DFT results

| crystal | case | theory | remark | result |
|---|---|---|---|---|
| bare Si(100) slab with p(2×2) dimer buckling | Cl atom (bonded to Si of the surface) of reacted HCl (split into Cl (on Si) and H (on Si)), θ = 0.85 nm⁻² | r2SCAN on r2SCAN+rVV10 geometries | other products may be lower | ground-state Bader charge of Cl -0.76 e; Bader charge on core-ionised Cl, counting the hole's positive charge -0.02 e; Bader electrons gained by the adsorbate upon core-hole creation (overestimates the charge transfer) 0.26 |
| α-cristobalite SiO2(101) with 4.9 single silanols per nm² | etch step (*O)2TiF2 + HCl(g) → (*O)TiClF2 + *OH (HCl breaking the Ti-O back bond; once the site has reacted with 1 HF; Ti in place of the reacting Si atom; the site also has a dative bond to *OH), 1.63 nm² cell | transition-state theory on HSE06-D3(BJ)//r2SCAN+rVV10 with a ωB97M-V cluster correction | r2SCAN+rVV10 missed its lab check on barriers | base-10 logarithm of the reaction rate in s⁻¹ per unoccupied site, starting from the gaseous reactant at 1 Torr and 25 °C -4.3; base-10 logarithm of the reaction rate in s⁻¹ per unoccupied site, starting from the gaseous reactant at 1 Torr and 250 °C -1.5; base-10 logarithm of the reaction rate in s⁻¹ per unoccupied site, starting from the gaseous reactant at 1 Torr and 600 °C 0.1; log10 of the rate constant in s⁻¹ for passage from the adsorbed state through the TS at 25 °C 1.0; log10 of the rate constant in s⁻¹ for passage from the adsorbed state through the TS at 250 °C 5.7; log10 of the rate constant in s⁻¹ for passage from the adsorbed state through the TS at 600 °C 8.1 |
| HfO2 (Pca2₁) doped with Si at 6.25% of the cation sublattice | single-domain (001) epitaxial film at -3% in-plane biaxial strain, single Hf30Si2O64 SQS, 1 ∥ long axis, 3 ∥ polarization defined relative to the fluorite phase | r2SCAN+rVV10 | not checked against measurements | second-order elastic constant C11 478 GPa; second-order elastic constant C22 392 GPa; second-order elastic constant C33 390 GPa; second-order elastic constant C23 165 GPa; second-order elastic constant C13 144 GPa; second-order elastic constant C12 214 GPa |
| gas-phase reaction CH2C(OH)CHCO → CH2CCCO + H2O | - | r2SCAN-D4//PBE0-D3(BJ) | the same calculation in ωB97M-V missed its lab check on main-group barriers | activation enthalpy of an individual reaction step at 298 K 241.0 kJ/mol |
| a-InGaZnO4 | O atom (bonded to 2 In and 2 Ga; 3.09 Å from the defect) at an O vacancy (charge 0; the missing O was bonded to 1 Ga and 3 Zn; nearest metals Ga at 1.5 Å, Zn at 1.5 Å, Zn at 2.6 Å, Zn at 2.7 Å and Ga at 3.6 Å) | LAK on r2SCAN geometries | such values missed their lab check; a learned potential made the glass; the sign means little, as η is near 1 | ¹⁷O QCC (C_Q) 1.78 MHz |
| cuprite cuprous oxide | As-on-Cu substitution | G₀W₀@r2SCAN + r2SCAN relaxation energies | spin-orbit coupling matters here, and is left out; a charge may not be stable; not converged with the cell's size; not checked against measurements | transition level ε(−/2−) measured from the VBM 1.66 eV |
| the reaction Ru(chd)(CO)3* → Ru(cyclo[CH2CHCHCHCHCH])(CO)3* + H* on Ru(0001) precovered with 7.5 H per nm² | 1.59 nm² cell, chd: 1,3-cyclohexadiene | harmonic transition-state theory on r2SCAN+rVV10//rev-vdW-DF2 | the same calculation in rev-vdW-DF2 missed its lab check on clean surfaces' barriers; may be too fast, as any rise to the separated fragments isn't counted | base-10 logarithm of the forward reaction rate constant in s⁻¹ at 200 °C 9.6; base-10 logarithm of the forward reaction rate constant in s⁻¹ at 300 °C 10.4; base-10 logarithm of the forward reaction rate constant in s⁻¹ at 400 °C 11.1; log10 of the reactive uptake coefficient at 300 °C, excluding site blocking by the layer 0.0 |
| amorphous Ga-Zn oxide (Ga:Zn = 1:5) | O atom (bonded to 4 Zn; 3.98 Å from the defect) at interstitial H (charge +1; as a hydroxyl; nearest metals Zn at 2.6 Å, Zn at 2.7 Å, Zn at 2.8 Å, Zn at 3.0 Å and Zn at 3.0 Å) | r2SCAN meta-GGA | not checked against measurements; a learned potential made the glass; includes a lasting rearrangement of the glass; without the cell's charged background, about 0.2 eV higher per unit of positive charge; with the core hole its sign may differ | O 1s BE shift (initial state only) vs. mean O BE of the defect-free film 0.32 eV; change in the atom's initial-state O 1s binding energy on introducing the defect 0.00 eV |